GGA-PBEsol gives a neutral Rh-on-Hf antisite in HfRh6Ga (space group P4/mmm) (32-atom cell) a density of states within about 0.4 eV of the Fermi level of 0.950 states/eV per atom. HSE gives BaRh2Zn (space group R-3m) a density of states within about 0.4 eV of the Fermi level of 0.358 states/eV per atom, a shear modulus (Hill average) of 28.20 GPa, a Young's modulus (Hill average) of 75.34 GPa, an elastic constant C11 of 184.2 GPa, an elastic constant C12 of 77.75 GPa and an elastic constant C13 of 21.76 GPa. AM05 predicts that Ti6NbMoCo4 (space group I4/mmm) has a density of states within about 0.4 eV of the Fermi level of 1.023 states/eV per atom. r²SCAN gives Y3Au2Al3 (space group P31m) a density of states within about 0.4 eV of the Fermi level of 0.582 states/eV per atom. GGA-PBEsol predicts that Y(Pa) in protactinium diphosphide (PaP2) (space group P4/nmm) (1-in-8 replacement) (remark: doubtful) has a density of states within about 0.4 eV of the Fermi level of 0.602 states/eV per atom. TM gives C15 GdNi2 a density of states within about 0.4 eV of the Fermi level of 0.666 states/eV per atom, a spin polarisation near the Fermi level of 5.41 % and a largest spin moment on one atom of 6.817 μB. HSE predicts that Co substituting for Pt (next to 3 In and 9 Pt) in Pt5In (space group P-62m) (3.33% Co) has a density of states within about 0.4 eV of the Fermi level of 0.552 states/eV per atom, a spin polarisation near the Fermi level of -16.05 %, a net spin moment of the cell of 7.672 μB and a largest spin moment on one atom of 2.530 μB. HSE gives As(Bi) in Zr6CuBi2 (space group P31m) (1-in-6 replacement) a density of states within about 0.4 eV of the Fermi level of 0.588 states/eV per atom. HSE gives Li substituting for Ag (14-fold site) in La4PdAg3 (space group P4/mmm) (1 in 12) a density of states within about 0.4 eV of the Fermi level of 0.744 states/eV per atom. GGA-PBEsol predicts that Br(S) (5-fold site) in Sc3S4 (space group P-1) (1-in-16 replacement) has a density of states within about 0.4 eV of the Fermi level of 0.344 states/eV per atom. rVV10 predicts that Br substituting for Se (site 5 of 5) in NbW3Se5Te3 (space group P1) (1 in 10) has a density of states within about 0.4 eV of the Fermi level of 0.373 states/eV per atom. rev-vdW-DF2 gives Y4O (space group Pm-3m) a density of states within about 0.4 eV of the Fermi level of 1.178 states/eV per atom. SOGGA gives Mn(Mg) (14-fold site) in Mg4Au5Cu (space group P4/mmm) (25% Mn substitution) a density of states within about 0.4 eV of the Fermi level of 0.334 states/eV per atom, a spin polarisation near the Fermi level of -12.23 %, a net spin moment of the cell of 4.162 μB and a largest spin moment on one atom of 3.903 μB. optB86b-vdW predicts that Cd substituting for Al in Co2Al2Si (space group P-3m1) (1 in 12) has a density of states within about 0.4 eV of the Fermi level of 0.608 states/eV per atom. r²SCAN predicts that Cr substituting for W (site 2 of 3) in V2W3N5 (space group Cm) (1 in 9) has a density of states within about 0.4 eV of the Fermi level of 0.457 states/eV per atom, a spin polarisation near the Fermi level of 8.40 %, a net spin moment of the cell of 3.036 μB and a largest spin moment on one atom of 2.384 μB. SG4 predicts that neutral Pb(Pd) in Cs2PbPdCl6 (space group Fm-3m) (supercell size: 40 atoms) has a density of states within about 0.4 eV of the Fermi level of 0.279 states/eV per atom.